{"compound": "α-BeBr2", "system": "under uniaxial strain of +1.5% in the [001] direction", "method": "HSE06@PBE", "computed electronic band gap [eV]": 6.48}
{"compound": "scheelite-type PbWO4", "method": "PBE0@PBE", "computed electronic band gap [eV]": 5.20, "experiment": "band gap 3.9 eV (scheelite)"}